First-principles data

lead metaantimonate (PbSb$_2$O$_6$) (R3) by PBE → Θ$_D$ (elastic) 238.3 K
Al3AsSb2 (P3m1) by PBE → Θ$_D$ (elastic) 303.1 K